(100)-oriented Rb$_2$PdN$_2$O$_4$Cl$_2$ surface (space group Cmce, no. 64), t$_{film}$ = 7.6 Å by HISS => computed lowest direct bandgap 4.391 eV
PdAl3 (space group Pnma), neutral Pd vacancy, 32-atom cell by r²SCAN => mean outward NN displacement Δr around the defect -0.104 Å, largest atomic shift in the host crystal 0.175 Å